DFT results

When CsFe2As2 (space group I4/mmm) is calculated with r2SCAN (remark: doubtful), the ΔEf is -0.23 eV atom⁻¹. We ran HSE06 on anticotunnite lithium oxide and found that its electron band mass is 0.77 m_0. When the magnesium lead zinc telluride MgPb4Zn2Te7 (space group No. 44) is calculated with PBEsol (remark: doubtful: the gap is so narrow that the bands may be inverted), the mh* (harmonic average over directions) is 0.527 m_0. We ran r2SCAN on Mo4Mn5CrNi2 intermetallic (space group No. 12) and found that its mean bond length between the Ni site and its 6 nearest neighbours is 2.386 angstrom. When the niobium cobalt germanide NbCo4Ge6 (space group No. 121) is calculated with PBEsol (remark: doubtful: the average over energy may be far from the value at the Fermi level itself, and can even change the other way), the average DOS within approximately ±0.4 eV of the Fermi level is 0.635 states/eV per atom. We ran WC on Sr2Zn3Al (space group P-6m2) (-1% biaxial strain in the (11-20) plane) and found that its average DOS within approximately ±0.2 eV of the Fermi level is 0.646 states/eV per atom. We ran PET-MAD-S 1.6 (machine-learned potential) on the hafnium titanium silicide HfTiSi (space group No. 129) and found that its compression modulus is 120 GPa. When the magnesium tungsten oxide Mg2WO5 (space group No. 63) is calculated with HSE06, the photon energy at which the absorption coefficient reaches 10 μm⁻¹ is 4.916 eV, the reflectivity R(λ = 589 nm) is 11.54 %, the index of refraction at 589 nm is 2.029, the imaginary part of the refractive index at 589 nm is 0.000, the index of refraction at 193 nm is 1.689 and the imaginary part of the refractive index at 193 nm is 1.487. We ran PBEsol on CrPt6Cu (space group I4/mmm) and found that its lattice parameter a is 5.442 angstrom, its c-axis lattice parameter is 7.689 angstrom, its ρ_calc is 18.76 g cm⁻³ and its mean nearest-neighbour distance is 2.720 angstrom. We ran r2SCAN on the zirconium iron germanide Zr4Fe7Ge6 (space group No. 229) ((001)-plane biaxial strain: +4.5%, cell clamped out of plane) and found that its mean nearest-neighbour distance is 2.647 angstrom, its shortest Fe–neighbor distance in the first coordination shell is 2.546 angstrom and its maximum first-shell bond length around iron is 2.648 angstrom. We ran LDA on Sc2PtPdGa2 (space group P-6m2) and found that its average DOS within approximately ±0.2 eV of the Fermi level is 0.453 states/eV per atom. When Hf2Pt2GaBi intermetallic (space group No. 115) is calculated with vdW-DF3-opt1, the electron band mass is 0.12 m_0.